{"formula": "bromellite (BeO)", "case": "Li dopant on a Be site (Li_{Be}), net spin 2 μB at charge +1 and 1 μB at charge 0", "xc": "DD-r²SCAN", "remark": "such values missed their lab check", "energy of the effective phonon mode at charge +1, 1D configuration coordinate for the +1/0 transition [meV]": 87, "ΔE_rel at q = 0, initial geometry q = +1 [eV]": 1.60, "Huang-Rhys parameter for charge state 0, from the relaxed geometry of charge state +1": 15, "energy of the effective phonon mode at charge 0, 1D configuration coordinate for the +1/0 transition [meV]": 99, "luminescence band width at 0 K for capture of an electron by the defect with charge +1 [eV]": 0.91}
{"formula": "amorphous In-Zn oxide (In:Zn = 1:1)", "case": "Zn atom (bonded to 3 O and 1 H; to 4 O without the defect; 1.78 Å from the defect) at an O vacancy with one H 2.3 Å away (charge -1; as H on metal; the missing O was bonded to 1 In and 3 Zn; the metals nearest to the vacant site are In at 1.9 Å, Zn at 2.0 Å, Zn at 2.2 Å, Zn at 2.2 Å and In at 3.0 Å)", "xc": "LAK on r²SCAN geometries", "remark": "such values missed their lab check; a learned potential made the glass; it may ionize in a larger cell; metals trap two of the electrons, and in HSE06 such forms are almost never as stable as charge +1", "zinc-67 quadrupolar coupling C_Q [MHz]": 22.3}
{"formula": "wurtzite AlN alloyed with In and Y at 4.17% and 4.17% of the cation sites, respectively", "case": "stress-free, one quasi-random Al44In2Y2N48 cell, uniform polarization reversal through the layered hexagonal structure", "xc": "DFT (LDA)", "remark": "the same calculation in r2SCAN+rVV10 missed its lab check; real films switch at far lower fields", "forward intrinsic coercive field (maximum-slope estimate from the switching path) [MV/cm]": 27.8, "homogeneous-switching coercive field from the path's steepest slope, backward [MV/cm]": 27.0}
{"formula": "rhombohedral BaTiO3", "sg": "R3m, rhombohedral", "case": "N in an interstitial position (N_{i}), in the growth that favours it most, with chemical potentials relative to the elements of -1.03 eV for N", "xc": "r²SCAN with HSE06 band edges", "remark": "a lower state may be missing; an unsure finite-size correction; not checked against measurements", "defect formation energy at the valence band maximum (q = +5) [eV]": -0.54}
{"formula": "non-crystalline In-Zn oxide of metal composition In:Zn = 1:2", "case": "O atom (neighbours Zn at 1.99 Å (which has 4 O), Zn at 2.09 Å (4 O), In at 2.10 Å (5 O), In at 2.25 Å (6 O); 1.68 Å from the defect) at an O vacancy (charge +2; the missing O was bonded to 2 In and 2 Zn; nearest metals Zn at 1.9 Å, In at 1.9 Å, Zn at 2.0 Å, In at 2.5 Å and Zn at 3.0 Å), 1 eV broadening, energy scale calibrated to ZnO's measured peak", "xc": "r²SCAN with half a core hole", "remark": "such values missed their lab check; a learned potential made the glass", "leading-edge position of the O K-edge XAS at σ_abs = 0.25 Mb [eV]": 531.24, "centroid energy of the O K-edge absorption spectrum between 528 and 548 eV [eV]": 538.55, "energy of the 1st of 4 peaks in the oxygen K-edge X-ray absorption spectrum [eV]": 533.2, "hν at the 2nd of 4 O K-edge absorption maxima [eV]": 536.7, "O K-edge photoabsorption peak location (no. 3 of 4) [eV]": 542.5, "O K-edge XANES peak energy (peak 4 of 4) [eV]": 546.2}
{"formula": "α-Al2O3", "sg": "R-3c, rhombohedral", "case": "Zr dopant on an Al site (Zr_{Al}), net spin 1 μB at charge 0 and 2 μB at charge -1", "xc": "DD-r²SCAN", "remark": "such values missed their lab check", "ΔE_rel at q = 0, initial geometry q = -1 [eV]": 1.19, "Huang-Rhys parameter for charge state 0, from the relaxed geometry of charge state -1": 15, "energy of the effective phonon mode at charge 0, 1D configuration coordinate for the 0/-1 transition [meV]": 67, "ΔE_rel at q = -1, initial geometry q = 0 [eV]": 1.20, "Huang-Rhys parameter for charge state -1, from the relaxed geometry of charge state 0": 16, "energy of the effective phonon mode at charge -1, 1D configuration coordinate for the 0/-1 transition [meV]": 65}
{"formula": "EtOH adsorbed on β-Si3N4(0001) with 6.0 Si-H and 6.0 NH per nm²", "case": "coverage 0.67 per nm², intact", "xc": "ωB97M-V//r²SCAN+rVV10", "remark": "not checked against measurements", "E_ads (negative for stable adsorption) [eV]": -0.55}
{"formula": "NiSi(010) surface step CH3CHCH2N(CH3)CH3(ad) → CH3N(CH3)CH2CHCH2(ad) + H(ad) (Ni/Si-terminated, cell edges b < a < c)", "xc": "rev-vdW-DF2", "remark": "not checked against measurements", "energy of reaction with all species adsorbed separately [eV]": -0.36}
{"formula": "PtAl2", "sg": "Fm-3m, cubic", "case": "Cl in an interstitial position (Cl_{i}), Cl takes a site of Pt and pushes that atom out, under 1 bar of Cl2, if no compound forms", "xc": "r²SCAN+rVV10 on rescaled r²SCAN geometries", "remark": "not checked against measurements; the lowest interstitial has a host atom off its site, which may take a high barrier to reach; in the undisturbed crystal it would dissolve less, bind to vacancies much more strongly and perhaps move faster", "log₁₀ solubility of Cl (Cl/host atomic ratio) at 100 °C": -6.9, "log₁₀ solubility of Cl (Cl/host atomic ratio) at 400 °C": -5.3, "log₁₀ solubility of Cl (Cl/host atomic ratio) at 800 °C": -4.5}
{"formula": "(001)Ge/GeO2 structure", "case": "O atom (bonded to 2 Ge at 1.74 to 1.78 Å with an angle of 140°; 3.7 Å from the defect's centre; 1.8 Å into the amorphous GeO2 from the interface) at a Ge dangling bond (backed by three Ge) (charge 0; spin moment 1 μB; 0.8 Å into the Ge from the interface) in a stack", "xc": "DFT-HSE06", "remark": "one small model of the interface", "IAO partial charge on O in the ground state [e]": -0.81}
{"formula": "aqueous-phase hydrolysis of the Al-P linkage by H3O⁺ in the Al(OH)2(H2O)-PH2 cluster representing AlP", "case": "3 further explicit waters, etchant at 1 mol/L, hydrolysis", "xc": "r²SCAN-D4/SMD//B3LYP-D4", "remark": "this method missed its lab check; includes the metal's uptake of water; the metal may hold too few waters", "complexation free energy at 25 °C (reactant complex minus separated reactants) [kJ mol⁻¹]": -18.0, "Gibbs free energy of TS1 relative to the separated reactants (2 H transfers) at 25 °C [kJ mol⁻¹]": 10.3, "ΔG(intermediate) vs. separated reactants (bond intact, no new ligand on the metal except H2O, 25 °C) [kJ mol⁻¹]": -66.0, "G_rel of the product complex (25 °C, reference: infinitely separated reactants) [kJ mol⁻¹]": -90.1}
{"formula": "rutile GeO2", "sg": "P42/mnm", "case": "Si on Ge's site next to a vacancy of Ge, charge -2, spin 1, about C1 symmetry, nucleus: O with 2 Ge at 1.77 to 1.78 Å, 2.91 Å from the atom with the most spin", "xc": "r²SCAN on HSE06 geometries", "local spin population from Voronoi analysis [electrons]": 0.037}
{"formula": "transition state for gas-phase ligand exchange between WF6 and In(CH3)3 to give W(CH3)F5 and In(CH3)2F", "case": "singlet path", "xc": "ωB97X-V", "r_W–F (breaking bond) [Å]": 1.91, "bond order (Mayer) of the W–F bond undergoing cleavage": 0.82, "r_In–C (breaking bond) [Å]": 2.24, "bond order (Mayer) of the In–C bond undergoing cleavage": 0.72, "W-C distance (forming bond) [Å]": 2.94, "Mayer bond order of the forming W-C bond": 0.34}
{"formula": "heavily doped InGaZnO4 (R3m) in which 1.4×10²¹ yttrium atoms per cm³ replace 11.1% of the zinc atoms", "case": "crystal with Ga and Zn in separate layers, periodic array of neutral dopants, at the undoped r2SCAN lattice, no spin-orbit coupling", "xc": "DFT-r2SCAN", "remark": "the same calculation in HSE06 missed its lab check", "computed carrier-induced bandgap shift at matched electron density (undoped host, uniform neutralising background) [eV]": -0.002, "blue shift of the absorption edge of the undoped host at the same electron concentration in jellium [eV]": 1.355, "electron optical effective mass (undoped host, same electron concentration, jellium background) [mₑ]": 0.465, "unscreened plasma energy Ep of the undoped host with an equal conduction-electron density on a uniform positive background [eV]": 2.01}
{"formula": "monoclinic HfO2(001) on amorphous SiO2", "case": "O atom (bonded to 1 Si at 1.62 Å and 2 Hf at 2.08 to 2.52 Å; 2.8 Å from the defect's centre; 0.2 Å into the monoclinic HfO2 from the interface) at an O vacancy (charge -1; spin moment 1 μB; 0.6 Å into the amorphous SiO2 from the interface) in a stack", "xc": "PBEsol ΔSCF on HSE06 geometries", "remark": "atoms' shifts narrowly missed their lab check; one small model of the interface; the mean of any spin-split line", "XPS binding-energy shift of O 1s from the same atom's defect-free value [eV]": -0.43}
{"formula": "cubic GaAs", "case": "Sb dopant on a Ga site (Sb_{Ga}), net spin 0 μB at charge +2 and 1 μB at charge +1", "xc": "DFT-HSE06", "(2+/+) CTL above the VBM [eV]": 0.78, "(2+/+) CTL below the CBM [eV]": 0.57}
{"formula": "Ge(100) 2×1 with both atoms of every dimer bearing one H, and F in place of 4.7 H per nm²", "case": "reaction H(surface) + HF(g) → F(surface) + H2(g), 1.28 nm² cell", "xc": "r²SCAN+rVV10", "remark": "this method missed its lab check on metals", "average reaction energy from zero to this coverage [eV]": -0.31, "avg. reaction energy, initial coverage 3.1 nm⁻², final coverage as stated [eV]": -0.22}
{"formula": "the reaction NH* → H* + N* on Al-terminated D023-ZrAl3(110)", "xc": "rev-vdW-DF2", "transition-state N–H bond length for the bond being broken [Å]": 1.60, "absolute value of the transition-state imaginary frequency, frozen slab [cm^-1]": 1296, "net QTAIM charge on the adsorbate in the transition state [e]": -2.14, "zero-point energy contribution to the forward activation barrier [eV]": -0.18}
{"formula": "initial complex formed between RuCl2(CO)2 and HI in the gas phase before the oxidative-addition step that yields RuHCl2I(CO)2", "case": "singlet", "xc": "PBE0-D3(BJ)//ωB97X-D3(BJ)", "remark": "not checked against measurements", "enthalpy at 298 K with respect to the infinitely separated reactants [kJ mol⁻¹]": -66.1}
{"formula": "HfO2", "sg": "Pca21, orthorhombic", "case": "Cr interstitial migration, path: the lowest for long-range travel along one line, charge 0", "xc": "DFT-PBEsol", "remark": "a change of spin could lower the barrier; the supercell may bias an open shell's anisotropy; not checked against measurements", "lowest principal value of the elastic dipole difference, saddle point minus orientation-averaged ground state (positive = expansive) [eV]": -2.7, "intermediate principal component of the activation elastic dipole, saddle point minus orientation-averaged ground state (positive if it expands the crystal) [eV]": 5.9, "largest eigenvalue of ΔPij = Pij(saddle) − ⟨Pij(ground state)⟩ averaged over orientations (positive for lattice expansion) [eV]": 16.2}
{"formula": "clean Pd(111)", "case": "reacted O3 (split into O2 (on Pd) and O (on Pd)), coverage 0.95 per nm²", "xc": "r²SCAN on r²SCAN+rVV10 geometries", "remark": "other products may be lower", "electron work function (EWF) with adsorbate [eV]": 5.61}
{"formula": "CuAl", "sg": "C2/m, monoclinic", "case": "random substitution of copper by fluorine, 6.0 per 100 lattice sites, or 12% of the Cu sites", "xc": "r²SCAN on PBEsol geometries", "remark": "many defects may have changed form on relaxing", "N(EF) [states/(eV atom)]": 0.21}
{"formula": "w-AlN", "case": "B dopant on an Al site next to a Li dopant on an Al site (B_{Al}–Li_{Al}), charge -2, C1 symmetry, atom: the defect's B, with 4 N as neighbours", "xc": "DFT-r2SCAN", "on-site force constant along the stiffest axis (all other atoms fixed) [eV/Å²]": 21.8, "second-largest eigenvalue of the single-atom Hessian (all other atoms frozen) [eV/Å²]": 13.3, "lowest eigenvalue of the single-atom Hessian (all other atoms frozen) [eV/Å²]": 11.1}
{"formula": "monoclinic Ga2O3", "case": "Ca dopant on a Ga site next to a Ge dopant on a Ga site (Ca_{Ga}–Ge_{Ga}), charge +1, spin 1/2, on the Ga site with 4 O at a mean 1.84 Å and the Ga site with 6 O at a mean 2.00 Å, about C1 symmetry, nucleus: O with 2 Ga at 1.91 to 2.07 Å and 1 Ca at 2.31 Å, with the most spin", "xc": "PBEsol on HSE06 geometries", "¹⁷O hyperfine coupling (Axx + Ayy + Azz)/3 [MHz]": -23.5, "axial component of the ¹⁷O hyperfine tensor, (A∥ − A_iso)/2 [MHz]": -77.0, "¹⁷O nuclear quadrupole coupling e²Qq/h [MHz]": -7.16, "local spin population from Voronoi analysis [electrons]": 0.527}